First-principles data

r²SCAN+rVV10 predicts that amorphous Ta72Hf15Zr13 oxide (remark: a learned potential made the glass) has an average Born effective charge of Hf of 5.43 e, an average Born effective charge of O of -2.51 e, an average Born effective charge of Ta of 6.17 e and an average Born effective charge of Zr of 5.42 e.